Within DFT (r2SCAN), an In atom (bonded to 5 O; 3.40 Å from the defect) at interstitial H (charge -1; as a hydroxyl; nearest metals Zn at 2.6 Å, In at 2.6 Å, In at 2.7 Å, Ga at 3.0 Å and In at 3.4 Å) in amorphous InGaZnO4 cooled from the melt at 270 K/ps (remark: not checked against measurements; a learned potential made the glass; metals trap two of the electrons, and in HSE06 such forms are almost never as stable as charge +1; without the cell's charged background, about 0.2 eV higher per unit of positive charge; with the core hole its sign may differ) is found to have an initial-state In 1s core-level binding energy shift relative to the In average in the defect-free film of -0.30 eV and a defect-induced initial-state shift in the In 1s binding energy of the same atom of 0.16 eV.
Within PBEsol on HSE06 geometries, the (N_C + V_Si) complex in 4H-silicon carbide (4H polytype, charge -1, spin 1, on the hexagonal site of C and the quasi-cubic site of Si, about Cs symmetry, nucleus: Si with 4 C at 1.82 to 1.90 Å, 1.82 Å from the atom with the most spin, mean of 2 alike, the lower in isotropic coupling's size of 2 such) (remark: the isotropic part lacks core polarization) is found to have a ²⁹Si a_iso of 10.4 MHz and an A_dip(²⁹Si) (A∥ = A_iso + 2A_dip) of 0.05 MHz.
The reaction Hf(NMe2)4 → C8H23HfN4* + H* (by C-H scission; Hf(NMe2)4 = tetrakis(dimethylamido)hafnium) at a full inhibitor layer of butanethiol (bound by BuSH → C4H9S* + ½ H2; 5.4 per nm²), less one molecule per cell, on bare platinum(111) (supercell area of 1.67 nm²) was studied in r2SCAN+rVV10 (remark: not checked against measurements; a product has no bond to the surface, and might desorb), where its ΔE_r for forming the adsorbed products from the non-interacting reactants equals 0.46 eV.
Within r2SCAN+rVV10, a single Mo adatom on Rh(111) under 3% of biaxial compression (remark: this method missed its lab check on metal adatoms; the slab's magnetism may be an artefact) is found to have an E_ad, free-atom reference (negative for exothermic adsorption) of -4.269 eV.
RuO4 adsorbed on a full inhibitor layer of pivalic acid (bound by tBuCOOH + NH2* → C5H9O2* + NH3; 3.4 per nm²), less one molecule per cell, on amorphous Si3N4 film surface with NH2 and NH site densities of 4.3 and 4.3 nm⁻², respectively (supercell area of 1.16 nm²) was studied in r2SCAN+rVV10 (remark: one patch of a glass that a learned potential made; the slab has a lower form), where its minimum Ru(molecule)–O(inhibitor) distance equals 3.01 Å, its Ru height of the precursor above the pristine layer's top heavy atom equals -1.7 Å and its net Bader charge of the adsorbed molecule equals -0.18 e.
Ti(C2H4)Br3(ads) on Al3Ti(110) with Al termination was studied in rev-vdW-DF2, where its intramolecular Ti–H bond length of the adsorbed species equals 2.14 Å and its C–C bond length in the adsorbate equals 1.53 Å.
One H2O molecule in amorphous carbon-doped silicon oxide (SiCOH) with a methyl/Si molar ratio of unity (represented by Si22C22O33H66) (at the bottleneck in one periodic cell, closest contact 1.87 Å between H of the gas and O of the glass, opening centred 1.71 Å from the nearest atom of the undisturbed structure) was studied in PBE0-D3(BJ) on r2SCAN+rVV10 geometries (remark: not checked against measurements; the glass is a bond-switching model; a lower path may be missing), where its energy barrier for permeation from the gas phase to the highest saddle point on the most favourable path through the glass equals -0.07 eV and its bottleneck energy of the easiest diffusion path through the glass, relative to the most stable site equals 0.43 eV.
Within DFT (r2SCAN), AuCu3-type MgPd3 (remark: not checked against measurements) is found to have a λ_ep of 0.281, a transport lambda from the Eliashberg transport spectral function, 2∫α²_trF(ω)/ω dω of 0.294 and an Allen-Dynes logarithmic average phonon frequency of 11.7 meV.
Within binary-encounter-Bethe (BEB) theory on Hartree-Fock orbitals with an ωB97M-V threshold, gaseous ReO2F2 (name: difluorodioxorhenium) (remark: not checked against measurements; its ionization threshold is unsure; Hartree-Fock's electronic state may differ from DFT's) is found to have a total electron ionization (EI) cross-section maximum of 7.71 Å² and a position of the maximum in the electron ionisation cross-section of 113 eV.
Within optB88-vdW//rev-vdW-DF2, CH2CCCCH2* → CH2CC* + CH2C* on the Sc/Si-terminated ScSi(010) surface (lattice parameters c < a < b) (remark: the same calculation in rev-vdW-DF2 missed its lab check) is found to have an intrinsic activation energy of the surface step, from the adsorbed reactant of 1.31 eV and an apparent activation energy relative to the gas-phase reactant of -2.13 eV.
Within r2SCAN+rVV10, polar orthorhombic (Pca21) Hf0.5Zr0.5O2 with Ti on 9.38% of the cation sites (stress-free, one quasi-random Zr15Hf14Ti3O64 cell, uniform polarization reversal with oxygen crossing the cation planes, through Pbcm) is found to have a mean anion displacement relative to the cations of 0.725 Å and a Z* of an anion averaged over its travel of -2.04 e.
Within DFT (LDA), a stack of two identically oriented 1H-WSe2 monolayers with no lateral offset (ε_xx = ε_yy = +1%, atomic planes listed from the bottom, A/B/C for anions and a/b/c for cations) (remark: not checked against measurements) is found to have a total energy minus that of the AbA BcB stacking sequence of 72.15 meV per unit cell and a vertical distance between the nearest atomic planes of adjacent layers of 3.809 Å.
the H3PO4-assisted Si-N hydrolysis step in aqueous etching of SiCN (modeled by the Si(CH3)2(NH2)-NHSiH3 cluster) (associative pathway, 3 additional explicit waters, etchant concentration 1 mol/L) was studied in r2SCAN-D4/SMD//B3LYP-D4 (remark: this method missed its lab check), where its G(reactant complex) − G(separated reactants) at 25 °C equals -23.7 kJ/mol, its G_rel of the 1st TS (forming Si–O bond, 25 °C, zero at separated reactants) equals 16.9 kJ/mol, its G_rel of the 1st intermediate (adduct, T = 25 °C, referenced to separated reactants) equals 1.3 kJ/mol, its Gibbs energy ΔG at 25 °C of transition state 2 (2 hydrogen transfers) referenced to infinitely separated reactants equals 13.5 kJ/mol, its relative free energy at 25 °C of the adduct formed as the second intermediate, with the sum of the isolated reactants set to zero equals -36.1 kJ/mol and its G(TS3, Si-N breaking) − ΣG(isolated reactants) at 25 °C equals -23.0 kJ/mol.
bcc Mo(100) with an ordered adlayer of one H atom per primitive surface cell (p(1×1) cell) was studied in LAK + Boltzmann transport (remark: the same calculation in r2SCAN missed its lab check; the bare face reconstructs in a wider cell; the layer's order was imposed; the layer has no moiré or disorder to scatter from), where its surface diffuseness 1 − p (0 = fully specular) equals 0.835 and its (ρ − ρ_bulk)·d per surface of a thick film equals 11.23 μΩ cm nm.
Within DFT (r2SCAN), an O atom (bonded to 2 In, 1 Ga and 1 Zn; 2.32 Å from the defect) at interstitial H (charge -1; as a hydroxyl; nearest metals Ga at 2.3 Å, Zn at 2.4 Å, Zn at 2.5 Å, Zn at 2.5 Å and In at 3.1 Å) in amorphous In-Ga-Zn-O (In:Ga:Zn = 1:1:2) (remark: not checked against measurements; a learned potential made the glass; it may ionize in a larger cell; metals trap two of the electrons, and in HSE06 such forms are almost never as stable as charge +1; without the cell's charged background, about 0.2 eV higher per unit of positive charge; with the core hole its sign may differ) is found to have an initial-state O 1s core-level binding energy shift relative to the O average in the defect-free film of -0.40 eV and a defect-induced initial-state shift in the O 1s binding energy of the same atom of -0.07 eV.
An ordered monolayer of the phosphonic acid C10H6F17O3P (R-PO(OH)2 → RPO3* + H2, R = 1H,1H,2H,2H-perfluorodecyl) on (0001) face of bare ruthenium (2.27 molecules/nm², 1 per cell) was studied in rev-vdW-DF2 (remark: not checked against measurements), where its energy change per molecule on reaction of the gas with the uncoated surface (negative if energy is released) equals -2.27 eV, its reaction energy per unit area relative to the uncoated surface and gas-phase molecules (negative = favorable) equals -5.1 eV/nm² and its φ (uncoated substrate) equals 5.34 eV.